compound  space group  theory  remark  thermopower S (undoped, T = 600 K) [μV K⁻¹]  thermopower S (undoped, T = 900 K) [μV K⁻¹]
PtOF2  Pca2_1, No. 29  r2SCAN + SOC  The undoped crystal's own electrons and holes change the coefficient by 10 μV/K or more up to 10¹⁸ per cm³ at 600 K and up to 10²⁰ at 900 K, and the second set's often at heavier doping and lower temperature too. Those values, of which some even have their sign reversed, hang on the gap, and on giving electrons and holes the same relaxation time. r2SCAN usually makes a gap too narrow. HSE06 gives these bands a gap of 2.24 eV; The holes are so heavy that they may hop rather than move in bands, which the calculation assumes  -453  -368